Within HSE06, HfO2 in Pbcn (no spin) is found to have a heat of formation of -3.62 eV per atom. As measured, HfO2 (monoclinic, P21/c) has a formation enthalpy of -1144.7 kJ/mol (298 K). KBiNb4O4F16 in Pnn2 was studied in r²SCANh, where its heat of formation equals -3.17 eV per atom. Li$_{16}$Cu$_5$Al$_{11}$ in #216 was studied in r²SCAN, where its heat of formation equals -0.20 eV per atom. Tb$_4$CoFeAlCrO$_{12}$ in #2 was studied in r²SCAN+rVV10, where its heat of formation equals -3.15 eV per atom.